Q: What does hybrid DFT (HSE06) give for Ge₂N₈SiSn₃ in R3m (1.5 GPa)?
A: The computed band gap is 2.07 eV.

Q: What does DFT (r2SCAN) give for Ni6InSb in P-6m2?
A: The phonon-limited resistivity at 300 K is 14.5 μΩ cm.

Q: What does PET-OMAD-S+D3(BJ) (machine-learned potential) give for Bi2Sb2S3Se3 in R3m?
A: The elastic constant C44 is 35.39 GPa and the Poisson's ratio (Hill average) is 0.271.

Q: What does DFT (r2SCAN) give for AuTa₂Zn in Cmm2?
A: The lattice constant a is 3.652 Å, the lattice constant b is 4.299 Å, the lattice constant c is 8.550 Å, the density is 15.44 g/cm³ and the mean distance to the nearest neighbour is 2.755 Å.